AgSe2Y [P-3m1, #164]; HSE06; computed band gap: 1.7 eV